formula, system, functional, remark, Gibbs free energy increase at 25 °C between the two points that define the ωB97M-V barrier [kJ/mol]
H3PO4-mediated hydrolytic scission of the Si–O bond in aqueous Si(OH)3-OGa(OH)2(H2O) (a molecular model of gallium silicate), "associative pathway, 3 additional explicit waters, etchant concentration 1 mol/L", B3LYP-D4/C-PCM, "this method missed its lab check; the metal has fewer neighbors than in many solids, so may react far more easily than its film; the metal may hold too few waters; forms with a further bridge, which can be much lower, were left out", 92.8
Si-C cleavage by H3PO4(aq) in Si(OH)3-CH2SiH3 (cluster model for SiC or SiCO), "dissociative mechanism, 3 additional explicit waters, etchant concentration 1 mol/L", B3LYP-D4/C-PCM, this method missed its lab check, 140.1
"cleavage of the Si–Br bond by water, assisted by NH3, in the Si(SiH3)3–Br cluster model of halogen-etched silicon in aqueous solution", "adduct-free direct pathway, 1 M etchant, 3 added explicit waters", B3LYP-D4/C-PCM, "this method missed its lab check; rough, as its top isn't a saddle", 38.8
wet-etch reaction in which aqueous H2F3⁻ breaks the Si-Si bond of silicon modeled as a SiH(SiH3)2-SiH3 cluster, "associative pathway, 3 additional explicit waters, etchant concentration 1 mol/L", B3LYP-D4/C-PCM, this method missed its lab check, 132.6
the aqueous cleavage of the Si-Cl bond of SiH2(SiH3)-Cl (a cluster model of silicon after a halogen's etch) by water, "3 further explicit waters, in pure water, associative path", B3LYP-D4/C-PCM, "this method missed its lab check; rough, as its top isn't a saddle", 25.7
Si–O bond cleavage in Si(OH)3-OSiF3 (a cluster model of SiO2) by HF together with H3O⁺ in aqueous solution, "explicit solvation by 3 extra waters, 1 molar etchant in preassociated form, associative channel", B3LYP-D4/C-PCM, this method missed its lab check, 47.1
aqueous cleavage of the Si-N bond of Si(OSi(OH)3)(OH)2-NHSiH3 (a cluster model of nitride with silica on it) by OH⁻, "associative pathway, 3 additional explicit waters, etchant concentration 1 mol/L", B3LYP-D4/C-PCM, this method missed its lab check; ωB97M-V's Si-N barriers are far below those from measured etch rates, 73.8
Si–O bond cleavage in the silicon oxynitride cluster model Si(NHSiH3)2(OH)-OSiH3 by HF in aqueous solution, "associative pathway, 3 additional explicit waters, etchant concentration 1 mol/L", B3LYP-D4/C-PCM, this method missed its lab check, 61.1
aqueous cleavage of the Si-F bond of Si(OH)3-F by water (helped by F⁻), "associative pathway, 3 additional explicit waters, etchant concentration 1 mol/L", B3LYP-D4/C-PCM, this method missed its lab check, 50.4
Ge–O bond cleavage in GeF3-OGe(OH)3 (a cluster model of GeO2) by HF together with H3O⁺ in aqueous solution, "explicit solvation by 3 extra waters, 1 molar etchant in preassociated form, associative channel", B3LYP-D4/C-PCM, this method missed its lab check, 37.1
aqueous-phase Si–N bond scission via acidic hydrolysis with H3O⁺ at the SiF2-NH site of a SiF2NH(SiH2NH)2 ring cluster representing silicon nitride, "associative pathway, 3 additional explicit waters, etchant concentration 1 mol/L", B3LYP-D4/C-PCM, this method missed its lab check; ωB97M-V's Si-N barriers are far below those from measured etch rates, 65.3
reaction in water in which HO2⁻ retains its O–O bond while cleaving the Si–O bond of a SiF3-OSi(OH)3 cluster used to model SiO2, "associative pathway, 3 additional explicit waters, etchant concentration 1 mol/L", B3LYP-D4/C-PCM, this method missed its lab check, 61.2
"aqueous Ge(OH)2F-OGe(OH)3 + HCl reaction (Ge–O cleavage, GeO2 cluster model)", "explicit solvation by 3 extra waters, 1 molar etchant in preassociated form, associative channel", B3LYP-D4/C-PCM, this method missed its lab check, 13.7
Si cluster model Si(SiH3)F2-H undergoing Si-H oxidation by peroxyacetic acid in water, "stepwise oxidation mechanism, 3 additional explicit waters, etchant concentration 1 mol/L", B3LYP-D4/C-PCM, this method missed its lab check, 54.7
water attack on cluster-modeled GeO2 (GeCl3-OGeH3) with Ge-O bond rupture in aqueous solution, "associative route in pure H₂O, 3 explicit waters in addition to the reactants", B3LYP-D4/C-PCM, this method missed its lab check; the vibrations don't confirm a saddle, 43.4
aqueous cleavage of the Si-Si bond of Si(OH)-Si under the dimer of a nine-atom cage cut from Si(100) and capped with H (a cluster model of silicon) by water, "extra explicit H2O: 3, medium: pure water, mechanism: direct with no adduct", B3LYP-D4/C-PCM, this method missed its lab check, 102.7